Calculations on AlCoMn2 in F-43m with r²SCAN+DMFT at 600 K with a fixed double counting yield a resistivity's change with a tenth of the assumed scattering rate of 22 % and a paramagnet's electronic thermal conductivity at 600 K by DMFT of 5.7 W/(m K).